Simulation summary

Task: estimate the PET-OMAD-S (machine-learned potential) result for ScLa2Si2 (Immm).
Answer: Voigt–Reuss–Hill shear modulus 40.95 GPa, aggregate Young's modulus Y (VRH) 101.1 GPa, Hill-averaged Poisson ratio 0.234, isotropic aggregate VP 4.821 km/s, transverse sound velocity vt of the polycrystalline aggregate 2.840 km/s and Debye characteristic temperature from elastic data 321.4 K

Task: estimate the PET-OMat-S (machine-learned potential) result for AlRuHf4 (I422).
Answer: Voigt–Reuss–Hill shear modulus 13.76 GPa, aggregate Young's modulus Y (VRH) 39.86 GPa, elastic stiffness c11 155.2 GPa, elastic stiffness c12 150.8 GPa, elastic stiffness c13 102.4 GPa and elastic stiffness c33 158.5 GPa

Task: estimate the DFT-PBEsol result for V4Mn2Ir5Ru (I4/mmm).
Answer: net magnetization 0.58 μ_B/atom

Task: estimate the HSE12s result for In3CuN2S2 (P-4m2).
Answer: elastic stiffness c33 123.4 GPa, elastic stiffness c44 48.72 GPa, Hill-averaged Poisson ratio 0.329, isotropic aggregate VP 5.167 km/s, transverse sound velocity vt of the polycrystalline aggregate 2.608 km/s and Debye characteristic temperature from elastic data 331.4 K